DFT results

amorphous SiO2 with 4.1 OH per nm², reaction O-H* + Ru(chd)(CO)3 → O-Ru(CO)3(chd·H)* (Ru(chd)(CO)3 = tricarbonyl(1,3-cyclohexadiene)ruthenium) at a full inhibitor layer of acetic acid (bound by AcOH + OH* → C2H3O2* + H2O; 3.4 per nm²), 1.45 nm² cell, gas at 10 Pa; transition-state theory on ωB97M-V//r²SCAN+rVV10 (remark: not checked against measurements; one patch of a glass that a learned potential made; the slab has a lower form; with estimated vibrations); log10 k$_{fwd}$ (k$_{fwd}$ in s⁻¹, adsorbed reactant) at 250 °C -18.6